Simulation summary

amorphous InGaZnO4 with 6.9 OH per nm², reaction O-[C3H9Si]* + Ru(EtCp)2 → O-Ru(EtCp)* + [C3H9Si]EtCp (Ru(EtCp)2 = bis(ethylcyclopentadienyl)ruthenium) at a full inhibitor layer of (dimethylamino)trimethylsilane (bound by SiMe3(NMe2) + H* → SiC3H9* + C2H7N; 3.4 per nm²), 1.16 nm² cell by rev-vdW-DF2//r2SCAN+rVV10 (remark: not checked against measurements; from a constrained structure, not a true saddle; one patch of a glass that a learned potential made; the slab has a lower form) => ETS − E(separated reactants) 5.51 eV
In-Ga-Zn oxide (amorphous, 2:1:2 metal atomic ratio), O atom (bonded to 3 In; 2.83 Å from the defect) at interstitial H (charge -1; as a hydroxyl; nearest metals In at 2.6 Å, Zn at 2.7 Å, In at 2.7 Å, In at 2.7 Å and In at 2.8 Å) by DFT-r2SCAN (remark: not checked against measurements; a learned potential made the glass; it may ionize in a larger cell; metals trap two of the electrons, and in HSE06 such forms are almost never as stable as charge +1; includes a lasting rearrangement of the glass; without the cell's charged background, about 0.2 eV higher per unit of positive charge; with the core hole its sign may differ) => initial-state contribution to the O 1s binding energy shift from the average over O atoms in the defect-free film 0.03 eV, initial-state O 1s core-level binding energy shift relative to the same atom in the defect-free structure -0.17 eV
hydroxylated (-111) surface of monoclinic HfO₂ with 2.3 terminal and 2.3 bridging OH groups per nm², O atom (bonded to H and C; donating an H bond to O) of intact adsorbed EtCOOH, areal coverage of 0.76 per square nanometer by HSE06 ΔSCF on r2SCAN+rVV10 geometries (remark: not checked against measurements; at best metastable, as a reacted form is lower) => core-level O 1s binding-energy shift (relative to O bonded to H and C in gaseous EtCOOH) -1.83 eV
aqueous cleavage of the Si-O bond of Si(CH3)3-OSi(OH)3 (a cluster model of a silylated oxide or low-k film) by HO2⁻ (keeping its O-O bond), microsolvated by 3 extra waters, 1 mol/L etchant, associative route by r2SCAN-D4/SMD//B3LYP-D4 (remark: this method missed its lab check) => Gibbs free energy of association of the separated reactants into the reactant complex at 25 °C -20.4 kJ mol⁻¹, ΔG(separated reactants → intermediate adduct) at 25 °C 51.4 kJ mol⁻¹, Gibbs energy of the Si–O cleavage transition state (TS2) at 25 °C measured from the reactants at infinite separation 61.6 kJ mol⁻¹, ΔG of the product complex vs. separated reactants (25 °C) -2.4 kJ mol⁻¹
bilayer SnSe₂ (antiparallel, AbC AcB stacking), P⊥ = 8 GPa, sites bottom → top, anions uppercase by r2SCAN+rVV10 (remark: not checked against measurements) => perpendicular distance between facing atomic planes of neighbouring layers 2.410 Å, electrostatic potential step Δφ across the slab (vacuum above minus below) 80.2 mV, interlayer C-mode frequency (rigid-layer approximation) 35.1 cm-1, interlayer breathing mode frequency in the rigid-layer approximation 57.9 cm-1, mean on-site electrostatic potential of the top layer with respect to that of the bottom layer 82.4 mV, net number of electrons transferred per unit area from the lower layer to the upper layer -3.25 ×10¹² cm⁻²
rearranged amorphous SiO₂ with free OH groups after adsorption of 4.1 HF/nm², surface unit cell of 1.45 nm² by r2SCAN+rVV10 (remark: a rebuilt layer, which a real surface needn't reach; one patch of a glass that a learned potential made) => mean net atomic charge (Bader) of added H with 1 O neighbours 0.63 e, average H–O distance for added H with 1 bonded O neighbours 0.969 Å
C (space group Fd-3m), B on C's site next to N on C's site, in its lowest form at each charge by DFT-r2SCAN => defect relaxation volume for q = 0 1.1 Å^3, slope of the defect formation energy versus biaxial strain in the (001) plane (tensile positive) for charge state 0 -57 meV/%, strain derivative of the defect formation energy for uniaxial stress along [110] (tensile strain positive), charge state 0, minimum over defect orientations -30 meV/%, strain derivative of the defect formation energy for uniaxial stress along [110] (tensile strain positive), charge state 0, maximum over defect orientations -26 meV/%
RuH(PF₂)(PF₃)₂* fragmentation step giving RuH(PF₂)(PF₃)* + PF₃* on an Ru(0001) slab by harmonic transition-state theory on optB88-vdW//rev-vdW-DF2 (remark: the same calculation in rev-vdW-DF2 missed its lab check on barriers; an earlier saddle may be higher) => log10 of the forward rate constant in s⁻¹ at 200 °C 5.9, log10 of the forward rate constant in s⁻¹ at 300 °C 7.1, log10 of the forward rate constant in s⁻¹ at 400 °C 7.9, log₁₀(k_−1/s⁻¹), reverse step, per site with θ = 1 for each reacting adsorbate, T = 300 °C 6.5